Simulation summary

formula, symmetry, functional, remark, result
MgCd3Zn3Se7, R3m, PBEsol, -, volume per atom 25.2 A^3/atom
BiS2, C2/m, r2SCAN+D3(BJ), -, volume per atom 24.0 A^3/atom
GaAl2P3, Cm, PBE, -, volume per atom 20.9 A^3/atom
TiWO5, I4mm, PBE, doubtful, hole effective mass (harmonic mean over directions) 1.470 m_e
GdNi2Ge2, I4/mmm, PBE, -, volume per atom 16.5 A^3/atom
BiNbO4, Cmmm, PBE, doubtful: it includes the strain energy of another functional's geometry, formation energy -1.98 eV per atom
ZrGeSiO6, P2, PBE, -, formation energy -2.48 eV per atom
tapiolite-(Mn) (MnTa2O6), -, PBEsol, -, maximum spin magnetic moment on a single atom 3.963 μB